DFT results

amorphous HfO2 with 6.7 OH per 100 Å² of surface, reaction Hf(NMe2)4 → HfC8H24N4(H)* (in which the surface's O-H bond parts, with what it took from the surface in brackets; Hf(NMe2)4 = tetrakis(dimethylamido)hafnium) at a full inhibitor layer of HCOOH (bound by HCOOH + OH* → CHO2* + H2O; 6.7 per nm²), less one molecule per cell,, lateral cell area 1.19 nm², under 10 Pa of gas by transition-state theory on HSE06-D3(BJ)//r2SCAN+rVV10 (remark: not checked against measurements; an unconfirmed saddle; one patch of a glass that a learned potential made; the product can fall back, so it assumes a further step that takes 1 s; with estimated vibrations) -> log10 of the net rate per site in s⁻¹, ignoring competing reactions (150 °C) -12.0, log10 of the net rate per site in s⁻¹, ignoring competing reactions (250 °C) -13.7, log10 of the net rate per site in s⁻¹, ignoring competing reactions (350 °C) -14.8